{"compound": "MgY₂Ag", "system": "(110) surface slab, about 10 Å thick, with Au for the outermost Ag", "method": "DFT (PBEsol)", "WF [eV]": 3.62}
{"compound": "VTaNbC3", "space_group": "I4mm", "system": "(110) surface, 8.7 Å film", "method": "r2SCAN meta-GGA", "WF [eV]": 3.71}
{"compound": "FeCoPt (112̄0)", "space_group": "No. 187", "system": "4.1 Å film", "method": "AM05", "WF [eV]": 4.64}
{"compound": "ordered PbS₀.₆Se₀.₂Te₀.₂ (100)", "space_group": "No. 44", "system": "6.4 Å film", "method": "HSE06 hybrid DFT", "WF [eV]": 4.37}
{"compound": "TiSn₂ (010)", "space_group": "No. 70", "system": "7.3 Å film", "method": "r2SCAN meta-GGA", "WF [eV]": 4.12}
{"compound": "WRh₂Co (010)", "space_group": "No. 40", "system": "9.2 Å film", "method": "HSE06 hybrid DFT", "remark": "doubtful", "WF [eV]": 4.93}
{"compound": "Sr₂CaAg₆ (101̄0)", "space_group": "No. 191", "system": "14.1 Å film", "method": "DFT (PBEsol)", "WF [eV]": 3.33}
{"compound": "Au2AgZn", "space_group": "P4/mmm", "system": "(110) surface, 6.3 Å film", "method": "DFT (PBEsol)", "remark": "doubtful", "WF [eV]": 4.65}
{"compound": "lutetium dodecaboride (LuB₁₂)", "space_group": "No. 225", "system": "(001) surface, 11.1 Å film", "method": "r2SCAN meta-GGA", "WF [eV]": 5.46, "experiment": "LuB12 (phase not stated): work function 4.3 eV (compact sample, effective value at 1900 K, thermionic emission)"}
{"compound": "Sr₂PdAl (112̄0)", "space_group": "No. 160", "system": "17.4 Å film", "method": "HSE03", "WF [eV]": 2.90}
{"compound": "PdPb₂ (100)", "space_group": "No. 140", "system": "17.2 Å film", "method": "r2SCAN meta-GGA", "WF [eV]": 3.90}
{"compound": "Hf₂S₃ (010)", "space_group": "No. 12", "system": "10.6 Å film", "method": "r2SCAN meta-GGA", "WF [eV]": 3.92}
{"compound": "Pt₂NiAl₄ (101̄0)", "space_group": "No. 166", "system": "3.6 Å film", "method": "HISS", "WF [eV]": 4.13}
{"compound": "Mg₈La (110)", "space_group": "No. 139", "system": "13.6 Å film", "method": "HSEsol", "WF [eV]": 3.41}
{"compound": "YNiCuSi₂ (100)", "space_group": "No. 119", "system": "11.8 Å film", "method": "DFT-LDA", "WF [eV]": 4.45}
{"compound": "BaGa₃", "system": "(101̄1) surface slab, about 7 Å thick, with Ge for the outermost Ga", "method": "HSE06 hybrid DFT", "remark": "doubtful: this k-mesh is coarse for a metal", "WF [eV]": 3.55}
{"compound": "Zr₃Fe₂Au (101)", "space_group": "No. 123", "system": "11.8 Å film", "method": "HSE06 hybrid DFT", "WF [eV]": 3.62}
{"compound": "Pt₂NiIn₄ (101̄1)", "space_group": "No. 166", "system": "3.6 Å film", "method": "DFT (PBEsol)", "WF [eV]": 4.14}
{"compound": "BaAuGa₂ (001)", "space_group": "No. 63", "system": "14.4 Å film", "method": "r²SCAN+SOC", "WF [eV]": 3.13}
{"compound": "Co₂Ge₃ (010)", "space_group": "No. 15", "system": "7.4 Å film", "method": "r2SCAN meta-GGA", "WF [eV]": 4.52}
{"compound": "Ni2AgIn2", "system": "(0001) film, about 10 Å thick (on the ordered crystal's own axes), with Al for the outermost In", "method": "optPBE-vdW", "WF [eV]": 4.59}
{"compound": "Zr3RuO", "system": "(110) film, about 9 Å thick (on the ordered crystal's own axes)", "method": "HSE06 hybrid DFT", "remark": "doubtful: this k-mesh is coarse for a metal", "WF [eV]": 3.31}
{"compound": "HfTi3Si4", "space_group": "Pmc21", "system": "(010) surface, 10.1 Å film", "method": "DFT (PBEsol)", "WF [eV]": 4.04}
{"compound": "AuCrTe₂ (101̄0)", "space_group": "No. 166", "system": "10.3 Å film", "method": "r2SCAN meta-GGA", "WF [eV]": 4.96}
{"compound": "AgCu7", "space_group": "P4/mmm", "system": "(110) surface, 9.2 Å film", "method": "HSE03", "WF [eV]": 4.20}
{"compound": "LaYRuCu", "space_group": "F-43m", "system": "(110) surface, 7.3 Å film", "method": "HSE06 hybrid DFT", "WF [eV]": 3.15}
{"compound": "SnCoGe", "space_group": "F-43m", "system": "(110) surface, 6.2 Å film", "method": "HSEsol", "remark": "doubtful", "WF [eV]": 4.74}
{"compound": "Pu₂Rh₂In (100)", "space_group": "No. 127", "system": "7.4 Å film", "method": "DFT (PBEsol)", "WF [eV]": 3.16}
{"compound": "NbRh₂Al", "system": "(110) surface slab, about 8 Å thick, with Sn for the outermost Al", "method": "HSE06 hybrid DFT", "WF [eV]": 4.45}
{"compound": "SnSi4C3Ge2", "space_group": "Imm2", "system": "sheet, 1 layer", "method": "r²SCAN+rVV10", "remark": "doubtful", "WF [eV]": 4.34}
{"compound": "Rh2Pd", "space_group": "P-3m1", "system": "(0001) surface, 13.2 Å film", "method": "r2SCAN meta-GGA", "WF [eV]": 5.28}
{"compound": "Hf₂ZrS₄Se₂", "system": "scandium substituting for zirconium in a sheet, 1 in 4", "method": "HSE06 hybrid DFT", "WF [eV]": 6.64}